With DFT (r2SCAN), we obtain for Lu₂CoGa₃ in P3̄m1 a compression modulus of 96 GPa.
Calculations on sigma-Ta₂Ir with DFT (r2SCAN) yield a compression modulus of 274 GPa.
Calculations on LuMgCrS₄ in Imma with r²SCAN+rVV10 yield a compression modulus of 77 GPa.
Calculations on BaAgBi in P6₃/mmc with DFT (r2SCAN) yield a compression modulus of 38 GPa.
Calculations on Hf₅OsSb₂ in I4/mcm with DFT (r2SCAN) yield a compression modulus of 127 GPa.
Calculations on CuSbTe in Pnma with DFT (r2SCAN) yield a compression modulus of 52 GPa.
With DFT (r2SCAN), we obtain for Ho₂IrGa₃ in Cm a compression modulus of 102 GPa.
With DFT (r2SCAN), we obtain for La₃Zr₅N₈ in R3̄m a compression modulus of 203 GPa.